DFT results

## methylated a-SiO2 (SiOCH model) with 2.8 Si-CH3 and 1.4 OH per nm², reaction O-H* + Ru(cymene)(chd) → O-Ru(cymene)(chd·H)* (Ru(cymene)(chd) = (1,3-cyclohexadiene)(p-cymene)ruthenium) at a full inhibitor layer of bis(dimethylamino)dimethylsilane (bound by SiMe2(NMe2)2 + H* → SiC4H12N* + C2H7N; 0.7 per nm²), 1.45 nm² supercell
HSE06-D3(BJ)//r2SCAN+rVV10 results
remark: not checked against measurements; from a constrained structure, not a true saddle; one patch of a glass that a learned potential made; the slab may have a lower form
apparent activation energy relative to the separated reactants: 1.11 eV
ETS − EIS, with the adsorbed state as initial state (IS): 2.04 eV
ΔE‡ shift of the TS level by the inhibitor (inhibited − uninhibited, best site on each): 1.10 eV

## amorphous Si3N4 surface with 4.3 NH2 nm⁻² and 4.3 NH nm⁻², reaction [CO2]H* + RuO4 → [CO2]ORuO2(OH)* at a full inhibitor layer of HCOOH (bound by HCOOH + NH2* → CHO2* + NH3; 4.3 per nm²), 1.16 nm² supercell
HSE06-D3(BJ)//r2SCAN+rVV10 results
remark: not checked against measurements; its edge-sharing tetrahedra may be unusually reactive; one patch of a glass that a learned potential made; the slab has a lower form
apparent activation energy relative to the separated reactants: 0.30 eV
ETS − EIS, with the adsorbed state as initial state (IS): 0.81 eV
E(adsorbed products) − E(separated reactants): -2.86 eV

## bare W(110), reaction Mo(PhEt)2 → C16H19Mo* + H* (by C-H scission; Mo(PhEt)2 = bis(ethylbenzene)molybdenum) at a full inhibitor layer of butanal (bound by butanal → C4H7O* + ½ H2; 4.0 per nm²), less one molecule per cell,, 1.48 nm² cell
optB88-vdW//r2SCAN+rVV10 results
remark: not checked against measurements
apparent activation energy relative to the separated reactants: -0.45 eV
ETS − EIS, with the adsorbed state as initial state (IS): 0.79 eV
ΔE‡ shift of the TS level by the inhibitor (inhibited − uninhibited, best site on each): 2.43 eV
E(adsorbed products) − E(separated reactants): -1.35 eV

## bare ruthenium(0001), reaction AlEt3 → AlEt2* + Et* (AlEt3 = triethylaluminium) at a full inhibitor layer of aniline (bound by aniline → C6H6N* + ½ H2; 1.9 per nm²), 1.57 nm² supercell
rev-vdW-DF2//r2SCAN+rVV10 results
remark: not checked against measurements; from a constrained structure, not a true saddle
apparent activation energy relative to the separated reactants: -0.92 eV
ETS − EIS, with the adsorbed state as initial state (IS): 0.66 eV